DFT results

compound & symmetry & system & theory & result \\
\hline
α-gallium(II) bromide (001) & - & 15.0 Å film & r2SCAN & electron affinity 3.42 eV \\
Hf4AuGaN2 & P-6m2 & Al substituting for Ga, 1 in 4 & PBEsol & density of states within about 0.4 eV of the Fermi level 0.389 states/eV per atom \\